Computed values

Compound; Space group; Theory; Formation energy [eV/atom]
orthorhombic Cd₃Se₂S; Imm2, no. 44; DFT (PBE); -0.62